Q: What does r²SCAN give for the (010) surface of VNbO4 (space group Pbcn) (11.5 Å film)?
A: The IP is 4.79 eV.

Task: estimate the MACE-MPA-0 (machine-learned potential) result for Co-site Zn (Zn_Co) in Y2CoNiB2N2 (space group P-4m2) (on 1 of 4 sublattice sites).
Answer: ΔE_sub 1.11 eV

Q: What does vdW-DF-cx give for a neutral Mg vacancy (V_Mg) in SrMg4Ge3 (space group P4/mmm) (32 atoms per supercell)?
A: The DOS near E_F (about ±0.4 eV) is 0.213 states/eV per atom.

Q: What does r2SCAN+rVV10 give for alpha-SnO (space group P4/nmm)?
A: The DOS near E_F (about ±0.4 eV) is 0.042 states/eV per atom.

Q: What does GGA-PBEsol give for a neutral In vacancy (V_In) (next to 1 As and 3 Sb) in In3Al4AsSb6 (space group R3m) (42 atoms per supercell) (remark: doubtful: it relaxed to a cell whose proportions differ from the given one's by over 8%)?
A: The total spin magnetic moment of the cell is 0.548 μ_B and the maximum atom-resolved spin moment is 0.084 μ_B.

Q: What does r2SCAN+SOC give for HfTaNb4N6 (space group P-6m2)?
A: The DOS near E_F (about ±0.4 eV) is 0.230 states/eV per atom.

Task: estimate the GGA-PBEsol result for the (001) surface of YPdGe2 (space group Cmcm) (8.5 Å film).
Answer: calculated electronic band gap 0.00 eV

Q: What does rev-vdW-DF2 give for the (001) surface of Ta3Nb8 (space group C2/m) (18.6 Å thin film) (remark: doubtful: it includes the strain energy of another functional's geometry)?
A: The surface energy per unit area is 2.80 J/m^2.

Task: estimate the r²SCAN result for Zn-site Li (Li_Zn) (site 1 of 5) in MgZn5SSe5 (space group Cm) (on 1 of 15 sublattice sites).
Answer: length of lattice vector a 17.48 angstrom, unit cell dimension b 3.985 angstrom, lattice parameter c 8.039 angstrom, average nearest-neighbor distance at the 4-coordinate dopant site 2.481 angstrom and volumetric strain based on volume per atom -0.085 %

Q: What does SOGGA give for Hf2CoAl8 (space group Cmmm)?
A: The DOS near E_F (about ±0.4 eV) is 0.376 states/eV per atom.

Task: estimate the DFT-LDA result for FeCo4 (space group P-6m2) (remark: doubtful).
Answer: DOS near E_F (about ±0.4 eV) 1.498 states/eV per atom, spin polarization around the Fermi energy -6.58 % and maximum atom-resolved spin moment 1.503 μ_B

Q: What does HISS give for a 2D sheet of Ti2Sn3S4Se6 (space group Cm) (1-layer-thick film)?
A: The calculated electronic band gap is 1.34 eV.

Task: estimate the r2SCAN+D3(BJ) result for a neutral N vacancy in AgNO3 (space group R-3c) (30-atom cell, from the pure elements) (remark: doubtful: it includes the strain energy of another functional's geometry).
Answer: energy of formation 2.65 eV

Task: estimate the r²SCAN result for Zr-site Hf (Hf_Zr) in ZrTa4C3 (space group P6_3/mmc) (with 16.7% hafnium).
Answer: DOS near E_F (about ±0.4 eV) 0.461 states/eV per atom

Q: What does MACE-MPA-0 (machine-learned potential) give for the (110) surface of GaSn2Bi (space group I-42d) (9.1 Å thin film)?
A: The surface energy per unit area is 0.39 J/m^2.

Task: estimate the HSE12s result for a neutral S-on-Tl antisite (S_Tl) (6-fold site) in shandite-type Pd3Tl2S2 (28 atoms per supercell).
Answer: DOS near E_F (about ±0.4 eV) 0.361 states/eV per atom

Task: estimate the PET-OMat-S (machine-learned potential) result for Zr6PdIn (space group I4/mmm).
Answer: softest optical mode frequency at q = 0 (negative if unstable) 51.97 cm^-1

Task: estimate the r²SCAN result for a neutral N vacancy in BaLaNO (space group Pmc21) (32-atom cell).
Answer: calculated widest DOS gap near the Fermi level E_F 0.722 eV and calculated electronic gap between occupied and empty levels 0.209 eV

Q: What does GGA-PBEsol give for Al3GaSi2O10 (space group Cm)?
A: The average volume per atom is 9.5 Å3/atom.

Task: estimate the vdW-DF-C09 result for the (10-11) surface of ilmenite-type ZnSnO3 (space group R-3) (17.5 Å film).
Answer: IP 6.69 eV

Q: What does HSE03 give for Li-site Pd (Pd_Li) in LiLa2FeO6 (space group R-3) (on 1 of 4 sublattice sites) (remark: not the ground state)?
A: The calculated widest DOS gap near the Fermi level E_F is 2.134 eV, the calculated electronic gap between occupied and empty levels is 2.134 eV, the total spin magnetic moment of the cell is 15 μ_B and the maximum atom-resolved spin moment is 3.348 μ_B.

Task: estimate the vdW-DF result for MgRh2Ni (space group I-4m2) (remark: doubtful: it includes the strain energy of another functional's geometry).
Answer: heat of formation -0.18 eV/atom

Q: What does GGA-PBEsol give for Zn3Cd3S2SeTe3 (space group Cm)?
A: The heat of formation is -0.50 eV/atom.

Task: estimate the MS0 result for As-site P (P_As) in Pt5ZnAs (space group P4/mmm) (on 1 of 4 sublattice sites).
Answer: DOS near E_F (about ±0.4 eV) 0.434 states/eV per atom

Task: estimate the GGA-PBEsol result for HfZrMo2O10 (space group P-1) (remark: doubtful: it relaxed to a cell whose proportions differ from the given one's by over 8%).
Answer: B_0 38 GPa

Q: What does GGA-PBEsol give for ZnInSn (space group F-43m)?
A: The DOS near E_F (about ±0.4 eV) is 0.436 states/eV per atom.

Task: estimate the r²SCAN result for the (101) surface of BaNiAuP (space group P4/nmm) (11.0 Å film).
Answer: surface energy per unit area 0.71 J/m^2

Task: estimate the GGA-PBEsol result for Zn2Ge2SbAs3 (space group C2).
Answer: density 5.432 g/cc, average nearest-neighbour interatomic distance 2.462 angstrom, length of lattice vector a 12.76 angstrom, unit cell dimension b 5.765 angstrom, lattice parameter c 5.783 angstrom and lattice parameter β (conventional cell) 116.5 degrees

Q: What does GGA-PBEsol give for BaTa2O6 (space group P-31m)?
A: The c33 is 93.34 GPa, the c44 is 30.84 GPa, the VRH Poisson's ratio is 0.324, the isotropic aggregate V_P is 4.540 km/s, the speed of sound (shear waves, polycrystal) is 2.317 km/s and the Debye temperature from elastic wave velocities is 310.3 K.

Task: estimate the r2SCAN+D3(BJ) result for a neutral Te vacancy (V_Te) (site 5 of 5) in Sb6STe8 (space group Cm) (30 atoms per supercell).
Answer: mean radial displacement of the defect's first coordination shell (positive outward) -0.143 angstrom and maximum change in position of a host atom 0.650 angstrom

Task: estimate the GGA-PBEsol result for the (110) surface of TaFe (space group Pm-3m) (10.7 Å thin film).
Answer: surface energy per unit area 2.59 J/m^2

Q: What does HSE give for the (100) surface of Cs2AgAuCl6 (space group I4/mmm) (10.8 Å film)?
A: The CBM depth below vacuum is 4.79 eV.